DFT results

| compound | space group | case | method | remark | result |
|---|---|---|---|---|---|
| monoclinic CaPd₂F₆ | #15 | electrons as charge carriers | HSE06 + SOC | - | S (300 K, doping 1e+18 cm⁻³) -688 uV/K; S (300 K, doping 1e+19 cm⁻³) -490 uV/K; S (300 K, doping 1e+20 cm⁻³) -294 uV/K; S (300 K, doping 1e+21 cm⁻³) -116 uV/K |
| monoclinic ordered HgGeAs₀.₅P₁.₅ | #5 | mobile holes (h⁺) | r2SCAN + SOC | The undoped crystal's own electrons and holes change the coefficient by 10 μV/K or more up to 10¹⁸ per cm³ at 300 K, up to 10¹⁹ at 600 K and up to 10¹⁹ at 900 K, and the second set's often at heavier doping and lower temperature too. Those values, of which some even have their sign reversed, hang on the gap, and on giving electrons and holes the same relaxation time. r2SCAN usually makes a gap too narrow. HSE06 gives these bands a gap of 0.49 eV | maximum PF/τ at room temperature 8.3 ×10¹⁰ W/(m K² s); maximum PF/τ at 600 K 29 ×10¹⁰ W/(m K² s); maximum PF/τ at 900 K 53 ×10¹⁰ W/(m K² s) |
| monoclinic Li₅TaO₅ | #12 | - | HSE06 | - | high-frequency dielectric constant 3.24; refraction index 1.80; birefringence Δn 0.062; normal-incidence reflectance below the band gap 0.082; electronic polarizability volume 10.9 Å³ per formula unit |
| orthorhombic ordered Ba₀.₅Sr₀.₅Si₂ | #62 | - | r2SCAN | - | rms displacement u_rms of Si along [100] at T = 298 K 0.127 Å; u_rms(Si) along b at 298 K 0.124 Å; rms displacement of Si along c at 298 K 0.124 Å |
| Cu3PSe4 | I-42m | - | r2SCAN + SOC | The undoped crystal's own electrons and holes change the coefficient by 10 μV/K or more up to 10¹⁸ per cm³ at 300 K, up to 10¹⁹ at 600 K and up to 10²⁰ at 900 K, and the second set's often at heavier doping and lower temperature too. Those values, of which some even have their sign reversed, hang on the gap, and on giving electrons and holes the same relaxation time. r2SCAN usually makes a gap too narrow. HSE06 gives these bands a gap of 0.89 eV | undoped thermopower at room temperature with ∇T along a -174 uV/K; undoped thermopower at 600 K with ∇T along a -70 uV/K; undoped thermopower at 900 K with ∇T along a -37 uV/K; c-axis Seebeck coefficient α_c (undoped, T = 300 K) -60 uV/K; c-axis Seebeck coefficient α_c (undoped, T = 600 K) 37 uV/K; c-axis Seebeck coefficient α_c (undoped, T = 900 K) 84 uV/K |
| Y2Cu2In | P4/mbm | - | r2SCAN | - | a-axis resistivity at room temperature 56 μΩ-cm; electrical resistivity along the c axis at room temperature 30 μΩ-cm |
| rhombohedral ordered Ba₀.₅Sr₀.₅Te₀.₅Se₀.₅ | #160 | - | r2SCAN+rVV10 and r2SCAN | - | α_e 1.72; conduction-band polaron binding energy 37 meV; polaron effective mass m*_p (electron) 0.56 m_0; hole–LO-phonon Fröhlich coupling α_h 2.07; hole polaron binding energy 45 meV; hole-polaron mass m_pol 1.0 m_0 |
| monoclinic silver antimony sulfide | #15 | electrons as charge carriers | r2SCAN + SOC | - | maximum PF/τ at room temperature 8.0 ×10¹⁰ W/(m K² s); maximum PF/τ at 600 K 16 ×10¹⁰ W/(m K² s); maximum PF/τ at 900 K 23 ×10¹⁰ W/(m K² s) |
| AsTe | Fm-3m | - | PBEsol + SOC | - | unscreened plasma energy ħω_pl 11.1 eV; root-mean-square Fermi velocity 1.54 ×10⁶ m/s; ω_log 11 meV; ħω̄_2 12 meV; λ⟨ω²⟩ 140 meV²; λ-weighted median phonon energy 12 meV |
| orthorhombic HfSnS₃ | #62 | - | r2SCAN+rVV10 | - | rms displacement u_rms of S along [100] at T = 298 K 0.123 Å; u_rms(S) along b at 298 K 0.090 Å; rms displacement of S along c at 298 K 0.103 Å |
| tetragonal La₂Ni₂O₅ | #84 | - | r2SCAN+U | without LO-TO splitting | highest Γ-point phonon frequency 603 cm⁻¹ |
| kesterite Ag₂ZnGeSe₄ | - | mobile holes (h⁺) | r2SCAN + SOC | The undoped crystal's own electrons and holes change the coefficient by 10 μV/K or more up to 10¹⁹ per cm³ at 900 K, and the second set's often at heavier doping and lower temperature too. Those values, of which some even have their sign reversed, hang on the gap, and on giving electrons and holes the same relaxation time. r2SCAN usually makes a gap too narrow. HSE06 gives these bands a gap of 1.23 eV | maximum PF/τ at room temperature 12 ×10¹⁰ W/(m K² s); maximum PF/τ at 600 K 32 ×10¹⁰ W/(m K² s); maximum PF/τ at 900 K 46 ×10¹⁰ W/(m K² s) |
| tetragonal BaBiSe₂F | #129 | electrons as charge carriers | HSE06 + SOC | - | S (300 K, doping 1e+18 cm⁻³) -460 uV/K; S (300 K, doping 1e+19 cm⁻³) -262 uV/K; S (300 K, doping 1e+20 cm⁻³) -83 uV/K |
| triclinic MoO₂Te | #2 | - | r2SCAN+U | without LO-TO splitting | highest Γ-point phonon frequency 522 cm⁻¹ |
| hexagonal Zr₆Bi₂P | #189 | - | PBEsol + SOC | - | unscreened plasma energy ħω_pl 2.2 eV; root-mean-square Fermi velocity 0.22 ×10⁶ m/s; ω_log 14 meV; ħω̄_2 18 meV; λ⟨ω²⟩ 200 meV²; λ-weighted median phonon energy 16 meV |
| orthorhombic Na₂CoS₂ | #72 | - | r2SCAN | - | rms displacement u_rms of Na along [100] at T = 298 K 0.151 Å; u_rms(Na) along b at 298 K 0.142 Å; rms displacement of Na along c at 298 K 0.164 Å; rms displacement u_rms of Co along [100] at T = 298 K 0.111 Å; u_rms(Co) along b at 298 K 0.121 Å; rms displacement of Co along c at 298 K 0.104 Å |